Computed values

Crystal  System  Theory  Remark  Result
aqueous oxidation of the Si-Sb bond of SiH2(OH)-SbH2 (a cluster model of antimony-doped silicon) by H2O2 with HF  one-step oxidation by 1 molar preassociated etchant with 3 added explicit waters  ωB97M-V/C-PCM//B3LYP-D4  this method missed its lab check; the change with temperature is unreliable  log10 of the Eyring rate constant per bond (s⁻¹) at 80 °C and 1 M preassociated etchant -2.7
aqueous cleavage of the Ge-O bond of Ge(GeH3)3-OH (a cluster model of germanium) by acid hydrolysis with H3O⁺  extra explicit waters: 3, etchant: 1 M, mechanism: associative  ωB97M-V/C-PCM//B3LYP-D4  this method missed its lab check; the change with temperature is unreliable; the vibrations don't confirm a saddle  per-bond log10 TST rate (rate in s⁻¹) for 1 M etchant at T = 80 °C 5.4; per-bond log10 TST rate (rate in s⁻¹) for 1 M etchant at T = 160 °C 5.0
Ge–O bond cleavage of the Ge(GeH₃)₂(OH)–OGeH₃ cluster (native GeOx model) by HF₂⁻ in water  extra explicit waters: 3, etchant: 1 M, mechanism: associative  PBE0-D3(BJ)/SMD//B3LYP-D4  this method missed its lab check; the change with temperature is unreliable  per-bond log10 TST rate (rate in s⁻¹) for 1 M etchant at T = 80 °C 4.3
the aqueous cleavage of the Si-O bond of Si(OH)3-OCH3 (a cluster model of deposited SiO2) by water (helped by H3PO4)  3 further explicit waters, etchant at 1 mol/L, associative path  ωB97M-V/C-PCM//B3LYP-D4  this method missed its lab check; the change with temperature is unreliable  per-bond log10 TST rate (rate in s⁻¹) for 1 M etchant at T = 80 °C 0.1; per-bond log10 TST rate (rate in s⁻¹) for 1 M etchant at T = 160 °C 0.4
reaction of aqueous OH⁻ with the B(NH₂)₂–NHB(NH₂)₂ cluster (BN model) breaking the B–N bond  extra explicit waters: 3, etchant: 1 M, mechanism: associative  r2SCAN-D4/SMD//B3LYP-D4  this method missed its lab check; the change with temperature is unreliable  per-bond log10 TST rate (rate in s⁻¹) for 1 M etchant at T = 80 °C -2.5
aqueous-phase B–O hydrolysis of the borosilicate glass model B(OH)₂–OSi(OH)₃ with H₃O⁺ as the acid  extra explicit waters: 2, etchant: 1 M, mechanism: associative  DLPNO-CCSD(T)/CBS//B3LYP-D4 plus ωB97M-V/SMD solvation  this method missed its lab check; the change with temperature is unreliable; probably too high, as the hydronium must stay beside the bond  per-bond log10 TST rate (rate in s⁻¹) for 1 M etchant at T = 80 °C 0.6; per-bond log10 TST rate (rate in s⁻¹) for 1 M etchant at T = 160 °C 1.2
the aqueous cleavage of the Si-N bond of SiF3-N(CH3)SiH3 (a cluster model of SiCN) by HF2⁻  3 further explicit waters, etchant at 1 mol/L, associative path  PBE0-D3(BJ)/SMD//B3LYP-D4  this method missed its lab check; the change with temperature is unreliable; ωB97M-V's Si-N barriers are far below those from measured etch rates  per-bond log10 TST rate (rate in s⁻¹) for 1 M etchant at T = 80 °C 5.7
Si-O bond breaking by HF(aq) in SiO₂ modeled as a SiF₃-OSi(OH)₃ cluster  extra explicit waters: 2, etchant: 1 M, mechanism: associative  r2SCAN-D4/SMD//B3LYP-D4  this method missed its lab check; the change with temperature is unreliable  per-bond log10 TST rate (rate in s⁻¹) for 1 M etchant at T = 80 °C 6.5
hydrolytic cleavage of the hafnium–oxygen bond of the HfO₂ model compound Hf(OH)₃-OHf(OH)₃ by H₃O⁺ in aqueous acid  4 extra explicit H2O, [etchant] = 1 M, hydrolysis pathway  r2SCAN-D4/SMD//B3LYP-D4  this method missed its lab check; the change with temperature is unreliable; the metal has fewer neighbors than in many solids, so may react far more easily than its film; the metal may hold too few waters; ωB97M-V's barriers on metals are below measured ones; forms with a further bridge, which can be much lower, were left out  per-bond log10 TST rate (rate in s⁻¹) for 1 M etchant at T = 80 °C 4.9; per-bond log10 TST rate (rate in s⁻¹) for 1 M etchant at T = 160 °C 6.3
aqueous hydrolysis of the Si–P bond in the SiF₃–PH₂ cluster model of P-doped Si  associative route in pure H₂O, 3 explicit waters in addition to the reactants  DLPNO-CCSD(T)/CBS//B3LYP-D4 plus ωB97M-V/SMD solvation  this method missed its lab check; the change with temperature is unreliable  per-bond log10 TST rate (rate in s⁻¹) in water alone at T = 80 °C 3.0; per-bond log10 TST rate (rate in s⁻¹) in water alone at T = 160 °C 3.2
aqueous cleavage of the Al-N bond of Al(OH)2(H2O)-NHAl(OH)2(H2O) (a cluster model of AlN) by NH2OH (by its O)  microsolvated by 3 extra waters, 1 mol/L etchant, metal binds the entering ligand first  r2SCAN-D4/SMD//B3LYP-D4  this method missed its lab check; the change with temperature is unreliable; the metal has fewer neighbors than in many solids, so may react far more easily than its film; the metal may hold too few waters; ωB97M-V's barriers on metals are below measured ones; forms with a further bridge, which can be much lower, were left out  per-bond log10 TST rate (rate in s⁻¹) for 1 M etchant at T = 80 °C 3.7
Si–O bond scission by water in the low-k SiOCH cluster model Si(CH₃)(OH)₂–OSiH₃ under aqueous conditions  1 extra explicit H2O, pure water, direct path, no adduct  DLPNO-CCSD(T)/CBS//B3LYP-D4 plus ωB97M-V/SMD solvation  this method missed its lab check; the change with temperature is unreliable  per-bond log10 TST rate (rate in s⁻¹) in water alone at T = 80 °C -8.8; per-bond log10 TST rate (rate in s⁻¹) in water alone at T = 160 °C -6.3
oxidation of the germanium model compound Ge(GeH₃)₂(OH)–GeH₃ at its Ge–Ge bond with AcOOH in water  +3 explicit H2O, 1 M etchant, 1-step oxidation  r2SCAN-D4/SMD//B3LYP-D4  this method missed its lab check; another saddle is lower in this method; ωB97M-V's barriers for Ge and SiGe are far above those from measured etch rates  per-bond log10 TST rate (rate in s⁻¹) for 1 M etchant at T = 25 °C -1.2
aqueous oxidation of the Si-C bond in Si(OH)₂F-CH₂SiH₃, a cluster model of SiC or SiCO, by H₂O₂  microsolvated by 3 additional H2O, c(etchant) = 1 mol/L, oxidation in multiple steps  ωB97M-V/C-PCM//B3LYP-D4  this method missed its lab check; the change with temperature is unreliable; probably too high, as this functional overestimates saddles with a long O-O bond  per-bond log10 TST rate (rate in s⁻¹) for 1 M etchant at T = 80 °C -10.1
the aqueous cleavage of the Si-N bond of Si(NHSiH3)2(NH2)-NH2 (a cluster model of silicon nitride) by HF2⁻ with NH4⁺  3 further explicit waters, etchant at 1 mol/L, its parts already together, associative path  ωB97M-V/C-PCM//B3LYP-D4  this method missed its lab check; the change with temperature is unreliable; ωB97M-V's Si-N barriers are far below those from measured etch rates  log10 of the Eyring rate constant per bond (s⁻¹) at 80 °C and 1 M preassociated etchant 5.1
Sc-N bond breaking by HF(aq) in ScN modeled as a Sc(OH)₂(H₂O)-NHSc(OH)₂(H₂O) cluster  microsolvated by 3 extra waters, 1 mol/L etchant, metal binds the entering ligand first  PBE0-D3(BJ)/SMD//B3LYP-D4  this method missed its lab check; the change with temperature is unreliable; the metal has fewer neighbors than in many solids, so may react far more easily than its film; the metal may hold too few waters; ωB97M-V's barriers on metals are below measured ones; forms with a further bridge, which can be much lower, were left out  per-bond log10 TST rate (rate in s⁻¹) for 1 M etchant at T = 80 °C 5.6
Ge-Ge bond scission of the Ge model cluster GeH₂(OH)-GeH₃ by F⁻ in the presence of NH₄⁺ in water  reactants plus 3 explicit H2O, preformed etchant complex conc. 1 M, associative mechanism  LC-ωPBE-D3(BJ)/SMD//B3LYP-D4  this method missed its lab check; the change with temperature is unreliable; ωB97M-V's barriers for Ge and SiGe are far above those from measured etch rates  log10 of the Eyring rate constant per bond (s⁻¹) at 80 °C and 1 M preassociated etchant -8.7
aqueous reaction Si(NH₂)(OH)₂-NHSiH₃ + H₂PO₄⁻ (Si–N scission, SiN_x cluster model)  extra explicit waters: 3, etchant: 1 M, mechanism: associative  PBE0-D3(BJ)/SMD//B3LYP-D4  this method missed its lab check; the change with temperature is unreliable; probably overstates the barrier, as another protonated group would leave first; ωB97M-V's Si-N barriers are far below those from measured etch rates  per-bond log10 TST rate (rate in s⁻¹) for 1 M etchant at T = 80 °C 7.5; per-bond log10 TST rate (rate in s⁻¹) for 1 M etchant at T = 160 °C 7.0
SiH₂(OH)-SiH₃ + HF₂⁻ + NH₄⁺ (aqueous Si–Si cleavage, Si cluster model)  reactants plus 3 explicit H2O, preformed etchant complex conc. 1 M, associative mechanism  PBE0-D3(BJ)/SMD//B3LYP-D4  this method missed its lab check; the change with temperature is unreliable; rough, as its top isn't a saddle  log10 of the Eyring rate constant per bond (s⁻¹) at 80 °C and 1 M preassociated etchant -0.1
aqueous-phase hydrolysis of the Zr-O linkage by water in the Zr(OH)₃-OZr(OH)₃ cluster representing ZrO₂  4 extra explicit H2O, pure water, hydrolysis reaction  ωB97M-V/C-PCM//B3LYP-D4  this method missed its lab check; the change with temperature is unreliable; the metal has fewer neighbors than in many solids, so may react far more easily than its film; the metal may hold too few waters; ωB97M-V's barriers on metals are below measured ones; forms with a further bridge, which can be much lower, were left out  per-bond log10 TST rate (rate in s⁻¹) in water alone at T = 80 °C 4.0; per-bond log10 TST rate (rate in s⁻¹) in water alone at T = 160 °C 5.6
oxidation by aqueous H₂SO₅ of the Ge–H bond in SiGe modeled as a GeH₂(SiH₃)–H cluster  one-step oxidation by 1 molar preassociated etchant with 3 added explicit waters  ωB97M-V/C-PCM//B3LYP-D4  this method missed its lab check; the change with temperature is unreliable; B3LYP-D4 and ωB97M-V disagree, so the saddle may be misplaced; probably too high, as this functional overestimates saddles with a long O-O bond; ωB97M-V's barriers for Ge and SiGe are far above those from measured etch rates  log10 of the Eyring rate constant per bond (s⁻¹) at 80 °C and 1 M preassociated etchant -10.4; log10 of the Eyring rate constant per bond (s⁻¹) at 130 °C and 1 M preassociated etchant -8.5
Si-C bond oxidation in Si(OH)F₂-CH₃ (cluster model of a low-k organosilicate) by HO₂⁻, aqueous phase  microsolvated by 3 additional H2O, c(etchant) = 1 mol/L, oxidation in multiple steps  ωB97M-V/C-PCM//B3LYP-D4  this method missed its lab check; the change with temperature is unreliable; probably too high, as this functional overestimates saddles with a long O-O bond  per-bond log10 TST rate (rate in s⁻¹) for 1 M etchant at T = 80 °C -4.6
Si-Si bond oxidation by H₂SO₅ in water (silicon cluster model Si(SiH₃)₂F-SiH₃)  3 additional explicit water molecules, 1 M preassociated etchant, stepwise oxidation  PBE0-D3(BJ)/SMD//B3LYP-D4  this method missed its lab check; the change with temperature is unreliable  log10 of the Eyring rate constant per bond (s⁻¹) at 80 °C and 1 M preassociated etchant -3.3; log10 of the Eyring rate constant per bond (s⁻¹) at 130 °C and 1 M preassociated etchant -2.5
nucleophilic cleavage of the Si–O bond in Si(OH)₃-OH by aqueous F⁻  extra explicit waters: 6, etchant: 1 M, mechanism: associative  PBE0-D3(BJ)/SMD//B3LYP-D4  this method missed its lab check; the change with temperature is unreliable  per-bond log10 TST rate (rate in s⁻¹) for 1 M etchant at T = 80 °C 1.7